Simulation summary

At the CCSD(T)//ωB97X-D3(BJ) level, the reaction WI(g) + e⁻ → W⁺(g) + I⁻(g) + e⁻ (remark: not checked against measurements; includes a large, rough spin-orbit shift) shows a thermochemical threshold at 0 K of 7.52 eV.
According to HSE06 (partly with r2SCAN force constants) + T-matrix and Boltzmann transport, a lithium substitutional on gallium in wurtzite GaN in P6_3mc (charge -2, no free-carrier scattering, 1e20 defects/cm³) (remark: the same calculation in r2SCAN missed its lab check on dopants that give free carriers) has a mean inverse phonon lifetime at 1 THz from the defect mass difference alone of 0.033 ns⁻¹, a mean inverse phonon lifetime at 1.5 THz from the defect mass difference alone of 0.16 ns⁻¹, a mean inverse phonon lifetime at 2 THz from the defect mass difference alone of 0.49 ns⁻¹, a mean inverse phonon lifetime at 3 THz from the defect mass difference alone of 2.2 ns⁻¹, a mean inverse phonon lifetime at 4 THz from the defect mass difference alone of 6.6 ns⁻¹ and a mean inverse phonon lifetime at 6 THz from the defect mass difference alone of 42 ns⁻¹.
At the transition-state theory on r2SCAN+rVV10 level, the reaction Ru(EtCp)2 → Ru(EtCp)* + EtCp* (Ru(EtCp)2 = bis(ethylcyclopentadienyl)ruthenium) at a full inhibitor layer of butylphosphonic acid (bound by BuPO3H2 → PC4H10O3* + ½ H2; 5.4 per nm²) on bare Cu(111) slab (1.48 nm² cell, gas at 10 Pa) (remark: not checked against measurements; a surface atom is drawn up, over an unknown barrier; from a constrained structure, not a true saddle; with estimated vibrations) shows a log10 of the first-order pre-exponential factor for reaction of the adsorbed species in s⁻¹ at 250 °C of 13.9 and a log10[k(250 °C)/s⁻¹] for the adsorbed precursor state reacting of -31.8.
According to LAK, an O vacancy in a stack of amorphous HfO2 between W(110) electrodes with 6.2 more O per nm² (8.0 Å from the electrode's outer plane at interface 2, in the amorphous HfO2, at a site bonded to 3 Hf, 8.8×10¹³ per cm²) (remark: one site in one model) has a charge state at the electrode Fermi level of 0.00 e and a Bader electron transfer from the defect to the electrode of -0.03.